Simulation summary

RbTeF5 in Pnma was studied in HSE06 hybrid DFT, where its computed smallest direct gap equals 6.65 eV, its computed E$_{g}$ (with SOC) equals 6.55 eV and its computed min. direct gap (incl. SOC) equals 6.57 eV.
Within HSE06 hybrid DFT, C$_{13}$H$_{14}$N$_{2}$O$_{5}$S in P$\bar{1}$ is found to have a computed smallest direct gap of 3.39 eV and a computed E$_{g}$ (with SOC) of 3.37 eV.
Within HSE06 hybrid DFT, Fr3La(PO4)2 in P-3m1 is found to have a computed smallest direct gap of 5.93 eV, a computed E$_{g}$ (with SOC) of 5.85 eV and a computed min. direct gap (incl. SOC) of 5.91 eV.
Within HSE06 hybrid DFT, LiCm(CO$_{3}$)$_{2}$ in C2/c is found to have a computed smallest direct gap of 6.70 eV and a computed E$_{g}$ (with SOC) of 5.88 eV.
GdEu$_{3}$O$_{4}$Cl$_{4}$ in Pmm2 was studied in r2SCAN meta-GGA, where its computed smallest direct gap equals 0.08 eV.
Within HSE06 hybrid DFT, Ba3Y2O5Cl2 in I4/mmm is found to have a computed smallest direct gap of 5.21 eV and a computed E$_{g}$ (with SOC) of 5.14 eV.
Al$_{2}$Cs$_{3}$P$_{3}$ in P2$_{1}$/m was studied in HSE06 hybrid DFT, where its computed smallest direct gap equals 1.94 eV and its computed E$_{g}$ (with SOC) equals 1.94 eV.
C8H20Br4N2Pb in P21/c was studied in HSE06 hybrid DFT, where its computed smallest direct gap equals 3.30 eV, its computed E$_{g}$ (with SOC) equals 2.53 eV and its computed min. direct gap (incl. SOC) equals 2.53 eV.
In$_{6}$CdBr$_{8}$ in R$\bar{3}$ was studied in HSE06 hybrid DFT, where its computed smallest direct gap equals 2.90 eV and its computed E$_{g}$ (with SOC) equals 2.78 eV.
Within HSE06 hybrid DFT, C$_{17}$H$_{15}$BrOS in P2$_{1}$ is found to have a computed smallest direct gap of 3.40 eV and a computed E$_{g}$ (with SOC) of 3.32 eV.
AgMg(CO3)2 in P-1 was studied in HSE06 hybrid DFT, where its computed smallest direct gap equals 2.10 eV.
Mn$_{5}$TiP$_{6}$O$_{24}$ in P1 was studied in r2SCAN+U, where its computed smallest direct gap equals 0.83 eV.
Cs2PtAs2S6 in P-3 was studied in HSE06 hybrid DFT, where its computed smallest direct gap equals 2.12 eV, its computed E$_{g}$ (with SOC) equals 1.62 eV and its computed min. direct gap (incl. SOC) equals 2.17 eV.
Within r2SCAN meta-GGA, AuSr$_{2}$F$_{6}$ in Cmce is found to have a computed smallest direct gap of 1.56 eV and a computed E$_{g}$ (with SOC) of 1.37 eV.
ordered Hg$_{0.8}$Cd$_{0.2}$Se in P3m1 was studied in HSE06 hybrid DFT, where its computed smallest direct gap equals 0.09 eV and its computed E$_{g}$ (with SOC) equals 0.00 eV.
CoCaBaO$_{4}$ in P2$_{1}$/m was studied in r2SCAN+U, where its computed smallest direct gap equals 1.92 eV.
CdBaK$_{2}$Br$_{6}$ in R3 was studied in HSE06 hybrid DFT, where its computed smallest direct gap equals 4.86 eV, its computed E$_{g}$ (with SOC) equals 4.67 eV and its computed min. direct gap (incl. SOC) equals 4.72 eV.
Within HSE06 hybrid DFT, AuAgO$_{2}$ in Pmmm is found to have a computed smallest direct gap of 1.04 eV, a computed E$_{g}$ (with SOC) of 0.63 eV and a computed min. direct gap (incl. SOC) of 1.14 eV.
Within r2SCAN meta-GGA, RbLa(NH2)4 in C2/c is found to have a computed smallest direct gap of 3.10 eV.
Within GW (G0W0@r2SCAN), IrSnS in P2$_{1}$/c is found to have a computed smallest direct gap of 1.23 eV, a Z factor at the valence band edge of 0.76, a quasiparticle renormalization factor Z at the CBM of 0.76, a computed E$_{g}$ (with SOC) of 0.57 eV and a computed min. direct gap (incl. SOC) of 1.09 eV.
Within HSE06 hybrid DFT, Sb(CH$_{3}$)(N$_{3}$)$_{2}$ in P$\bar{1}$ is found to have a computed smallest direct gap of 3.88 eV, a computed E$_{g}$ (with SOC) of 3.64 eV and a computed min. direct gap (incl. SOC) of 3.83 eV.
Within HSE06 hybrid DFT, InLiRb$_{2}$H$_{6}$ in Fm$\bar{3}$m is found to have a computed smallest direct gap of 2.52 eV and a computed E$_{g}$ (with SOC) of 2.04 eV.
C$_{10}$H$_{2}$F$_{4}$ in P2$_{1}$/c was studied in HSE06 hybrid DFT, where its computed smallest direct gap equals 3.98 eV and its computed E$_{g}$ (with SOC) equals 3.71 eV.
Within r2SCAN meta-GGA, Ba4Lu6O13 in Iba2 is found to have a computed smallest direct gap of 2.56 eV.